Simulation summary

Compound, Space group, Case, Theory, Remark, Result
S on Se's site beside a vacancy of Se across the layer in free-standing monolayer 2H-WSe2, -, -, rev-vdW-DF2, -, lowest-energy charge state for a mid-gap Fermi level 0.00 e
InAlP2 (P-4m2) with 6.25% O substitution for P (1.4×10²¹ cm⁻³), -, "chemically ordered alloy, periodic neutral impurities, r2SCAN lattice of the undoped host, spin-orbit coupling neglected", LAK on r2SCAN geometries, not checked against measurements, calculated average energy above E_v of the dopant-induced gap band in the minority-spin channel 1.43 eV; calculated lower edge of the spin-down (minority) in-gap impurity band relative to E_V 1.08 eV; calculated energy from the top of the valence band to the top of the minority-spin impurity band within the bandgap 1.52 eV; occupancy of the minority-spin in-gap impurity band 0.0 %; percentage oxygen character of the dopant-induced in-gap band in the minority spin channel 11 %; projection of the spin-down (minority) in-gap impurity band onto the atoms adjacent to O 45 %
cubic ordered In0.75Al0.25As, P-43m, "Nb at the Al position, chemically ordered alloy", DD-RSH-CAM, a charge may not be stable, highest stable charge q 2 e
periclase (MgO), -, "Na–Na defect pair (Na_Mg–Na_Mg), energetically preferred configuration in each charge state", DD-r2SCAN, the supercell may bias an open shell's anisotropy; not checked against measurements, "algebraically smallest eigenvalue of P_ij, the elastic dipole tensor, in the 0 charge state (positive if the crystal expands) 8.1 eV; intermediate principal elastic dipole component, charge 0 (sign convention: positive = expansive) 14.4 eV; largest principal value of the elastic dipole tensor in charge state 0 (positive for lattice expansion) 16.3 eV"
V_O–H complex near the a-SiO2/β-Ga2O3(-201) interface, -, site 1.0 Å deep in the β-Ga2O3 layer from interface 1, DFT-r2SCAN, one site in one model; one charge is only metastable; the passivant doesn't stay bonded at the defect; its depth differs with its charge; the same calculation in HSE06 missed its lab check, (+1/0) defect level above E_V of β-Ga2O3 3.98 eV; (+1/-1) defect level above E_V of β-Ga2O3 3.72 eV
pristine rutile SnO2(110) after adsorption of 4.7 HBr/nm², -, 1.29 nm² slab cell, r2SCAN+rVV10, from a provisional projection; sensitive to the slab's thickness, "baseline mean ICOHP per surviving O–Sn back bond, prior to modification, surface O that goes on to bond 1 added H -6.07 eV; avg. ICOHP (O–Sn back bonds, intact), after modification, surface O bound to 1 added H -4.19 eV"
ordered Hf0.5Zr0.5O2, P-1, "Ca at the Zr position, chemically ordered alloy, growth conditions giving the lowest formation energy, Δμ(Ca) = -5.74 eV, Δμ(Zr) = -9.04 eV with respect to elemental Ca and Zr", r2SCAN with HSE06 band edges + a polaron self-interaction correction, not checked against measurements, defect formation energy at the valence band maximum (q = -1) 4.50 eV
α-cristobalite SiO2(101) surface with 4.9 OCH3 groups per nm², -, "surface C atom (bonded to 3 H, and to C of the adsorbate; 0.2 Å above the adsorbate-free surface's top heavy atom) beside reacted CO (turned into C2H3O (with CH3 from the slab, on O)), surface coverage 0.61 nm⁻²", HSE06 ΔSCF on r2SCAN+rVV10 geometries, "its lab check passed, but had no case like this; other products may be lower", "C 1s binding energy (referenced to the vacuum level of the adsorbate-free surface, calibrated to one measured line) 289.91 eV"
hydroxylated β-Ga2O3(010) (5.8 terminal + 5.8 bridging OH per nm²) with adsorbed C2H6, -, "coverage 0.73 × 10¹⁴ cm⁻², molecular state", RPBE-D3//r2SCAN+rVV10, not checked against measurements, adsorbate binding energy E_b (more negative = stronger binding) -0.33 eV
reaction Rh(acac)(CO)2* → Rh(CH3C(O)CHC(CH2)O)(CO)2* + H* on Rh(211) precovered with 1.7 acac per nm², -, "1.78 nm² cell, acac: acetylacetonate", rev-vdW-DF2, this method missed its lab check on clean surfaces' barriers, forward activation barrier from the adsorbed reactant 1.08 eV
"AlN(0001), with OH on three in four of the top Al atoms and H2O on the rest", -, "etch step *Al + *OH + HCl(g) → *Al-Cl + H2O(g) (HCl turning OH into H2O), 1.00 nm² cell", RPBE//r2SCAN+rVV10, "not checked against measurements; other bonds change too; the polar slab has an unscreened field; the surface is metastable, as it has a lower form", reaction energy ΔE_r (free reactants → free products) -0.13 eV; energy change on forming the adsorbed products from the separated reactants 0.52 eV
"amorphous mixed oxide of indium, gallium and zinc in the atomic proportions 1:2:1", -, "O atom (bonded to 4 In; 3.28 Å from the defect) at an O vacancy with one H 2.3 Å away (charge -1; as H on metal; the missing O was bonded to 1 In, 2 Ga and 1 Zn; the metals nearest to the vacant site are Ga at 1.6 Å, In at 1.7 Å, Ga at 2.5 Å, Zn at 2.6 Å and In at 3.7 Å)", DFT-r2SCAN, "not checked against measurements; a learned potential made the glass; metals trap two of the electrons, and in HSE06 such forms are almost never as stable as charge +1; without the cell's charged background, about 0.2 eV higher per unit of positive charge; with the core hole its sign may differ", initial-state O 1s binding energy relative to the average for oxygen in the defect-free film -0.10 eV; initial-state O 1s core-level binding energy shift relative to the same atom in the defect-free structure -0.07 eV
the reaction SiBr2I2* → SiBr2I* + I* on Si-terminated TiSi(210) (axes b < c < a), -, -, r2SCAN+rVV10//rev-vdW-DF2, "the same calculation in rev-vdW-DF2 missed its lab check; an adsorbate has partly split; it probably has a faster way to split; no saddle, as the path falls straight to the products; further bonds break past the saddle", "forward barrier on the proposed reaction coordinate, measured from the adsorbed reactant 0.11 eV"
GaN(0001) under −3.0% lateral strain with an adlayer of hydrogen outside the reaction site, -, "reaction NH3(g) + CH3* → NH2* + CH4(g) (exchange with a surface group; the molecule's H atom bonds to the surface group's C atom, and the rest of the molecule stays on the surface) at a surface Ga atom, H on 3 of every 4 surface atoms, including a neighbouring Ga, 0.99 nm² slab cell", r2SCAN+rVV10, not checked against measurements; includes a rearrangement after desorption, desorption energy of the volatile product -0.23 eV
gaseous GaCpCl2, -, name: dichloro(cyclopentadienyl)gallium, CCSD(T)//ωB97X-D3(BJ), not checked against measurements, ionisation energy (vertical) 9.35 eV; adiabatic ionization energy (AIE) including structural rearrangement of the cation 8.64 eV; adiabatic electron affinity (rearranged anion) 1.46 eV; VDE (rearranged anion) 2.96 eV
"TiCl4 on CH3-covered C54 TiSi2(111) (Si-terminated, initially 8.8 CH3/nm²)", -, slab cell with a surface area of 1.36 nm², rev-vdW-DF2, the surface itself rearranges; an adsorbed state may be short-lived; may include a further rebuilding of the surface, "r_max(Ti–Cl), adsorbate-internal bonds 2.22 Å"
"thermal ALD of NiAl on Al-terminated NiAl(100) from Ni(dmap)2, then Al(CH3CH(CH2)CH3)3", -, "doses: 10 Pa for 2 s then 100 Pa for 10 s, with 5 s purges, dmap: 1-dimethylamino-2-propoxide", a mean-field microkinetic model on optB88-vdW//rev-vdW-DF2 (worse than guessing on published processes), "this model missed its lab check; growth from the precursor alone may be false; the precursor already loosens a ligand as it lands; the model has no sink for the precursor's carbon, so any that stays limits growth; saturation is unsure, as dense layers rebuild the surface; unlimited, CVD-like growth from an endless supply of gas, with solid C favoured; the amount may depend on the film's assumed reach; not yet steady", net per-cycle Al growth at 200 °C 2900 atoms/nm²; net per-cycle Ni growth at 200 °C 2600 atoms/nm²; net per-cycle Al growth at 300 °C 46000 atoms/nm²; net per-cycle Ni growth at 300 °C 36000 atoms/nm²
the aqueous cleavage of the Si-O bond of Si(OH)F2-OSiH3 (a cluster model of SiO2) by H3PO4, -, "1 further explicit water, etchant at 1 mol/L, associative path", PBE0-D3(BJ)/SMD//B3LYP-D4, this method missed its lab check, Δ‡G at 25 °C (greatest increase from the reactants or any preceding local minimum) 55.0 kJ mol⁻¹; lg(k/s⁻¹) per bond from Eyring theory at 25 °C and c(etchant) = 1 mol/L 3.2
"pyridine adsorbed on hydroxylated monoclinic ZrO2(001), with 7.5 bridging OH per nm²", -, "coverage 0.93 × 10¹⁴ cm⁻², molecular state", RPBE-D3//r2SCAN+rVV10, not checked against measurements, adsorbate binding energy E_b (more negative = stronger binding) -0.78 eV
N diffusion toward the bulk at the W(100) surface, -, "1.2 N atoms/nm², from the lowest-energy site within 2.15 Å below the surface to the lowest-energy site at a depth of 2.15–4.3 Å", RPBE + harmonic transition-state theory on rescaled rev-vdW-DF2 geometries and vibrations, the same calculation in rev-vdW-DF2 missed its lab check, base-10 logarithm of the rate constant in s⁻¹ at 200 °C -1.0; base-10 logarithm of the rate constant in s⁻¹ at 300 °C 1.5; base-10 logarithm of the rate constant in s⁻¹ at 400 °C 3.2
diffusion of subsurface B toward the Ni/Si-terminated NiSi(010) surface, -, "axis convention b < a < c, θ(B) = 1.7 nm⁻², hop from the preferred site 0–2.15 Å deep to the preferred adsorption site", RPBE + harmonic transition-state theory on rescaled rev-vdW-DF2 geometries and vibrations, "not checked against measurements; a host atom moved far off its site; metastable, as a structure with a displaced host atom lies over 1 eV lower", base-10 logarithm of the rate constant in s⁻¹ at 200 °C 8.8; base-10 logarithm of the rate constant in s⁻¹ at 300 °C 9.6; base-10 logarithm of the rate constant in s⁻¹ at 400 °C 10.1
"V-substituted 2H-WS2 (P63/mmc, 12.5% of the W sublattice, 2.3×10²¹ dopants/cm³)", -, "non-SOC calculation, bulk layered phase, ordered array of charge-neutral dopants, undoped lattice constants from r2SCAN+rVV10", HSE06 on r2SCAN+rVV10 geometries, "not checked against measurements; unreliable, as the coarse k-mesh may polarize the carriers falsely", valence-band-edge spin splitting ΔE_v (minority − majority) 0.783 eV; conduction band edge spin splitting (minority minus majority) 0.128 eV
O at an interstitial site in amorphous In-Zn oxide (In:Zn = 1:1 at. ratio), -, "at a site where it rests at charge 0 as a peroxide ion, with O bonded to Zn at 1.99 Å, Zn at 2.16 Å, In at 2.21 Å, and O bonded to Zn at 2.12 Å, Zn at 2.19 Å, In at 2.30 Å", DD-PBE0, "a learned potential made the glass; not checked against measurements, and a related check on crystals missed; one site in one model; includes a lasting rearrangement of the glass", (2-/0) CTL below the CBM 0.96 eV
silicon dangling bond back-bonded to three oxygen atoms near the interface of SiO2 with Si(001), -, "3.1 Å into the amorphous SiO2 from interface 1, total charge 0, reaction: Si• + HCl → Si-Cl + H", HSE06 + transition-state theory with a kT/h prefactor, one path at one site in one model; not checked against measurements, log10 of the forward rate constant (s⁻¹) from the ZPE-corrected barrier at 125 °C 8.1; log10 of the forward rate constant (s⁻¹) from the ZPE-corrected barrier at 400 °C 10.3; log10 of the ZPE-corrected reverse rate constant in s⁻¹ at 125 °C 1.7; log10 of the ZPE-corrected reverse rate constant in s⁻¹ at 400 °C 6.5